Calculated properties

Within PBE+D3(BJ), CdCs2Cl2F2 [No. 139] (remark: doubtful: the cell and its end members may not have kept one structure) is found to have a mixing enthalpy with respect to I4/mmm Cs2CdCl4 and I4/mmm Cs2CdF4 of 95.96 meV per atom.
CdCs2ClF3 [No. 71] was studied in DFT-PBE (remark: doubtful: the cell and its end members may not have kept one structure), where its mixing enthalpy with respect to I4/mmm Cs2CdCl4 and I4/mmm Cs2CdF4 equals 71.50 meV per atom.